Calculated properties

revPBE gives a sheet of Sn2Pt2Se7S (remark: doubtful: it includes the strain energy of another functional's geometry) an energy of mixing from SnPtS4 and SnPtSe4 as such sheets of 6.613 meV/atom.
DFT-r2SCAN predicts that a two-dimensional crystal of Sn2Pt2Se5S3 (remark: doubtful: it includes the strain energy of another functional's geometry) has an energy of mixing from SnPtS4 and SnPtSe4 as such sheets of 17.73 meV/atom.
HSEsol gives a two-dimensional crystal of Sn2Pt2Se3S5 (remark: doubtful: it includes the strain energy of another functional's geometry) an energy of mixing from SnPtS4 and SnPtSe4 as such sheets of 17.25 meV/atom.
DFT-PBE gives a sheet of SnPtSe3S an energy of mixing from SnPtS4 and SnPtSe4 as such sheets of 11.33 meV/atom.
DFT-PBEsol gives a two-dimensional crystal of SnPtSeS3 an energy of mixing from SnPtS4 and SnPtSe4 as such sheets of 9.984 meV/atom.